Computed values

Within r²SCAN, Zn16AuDy2 (R3m) (remark: 4f levels left out) is found to have a calculated band gap of 0.0 eV.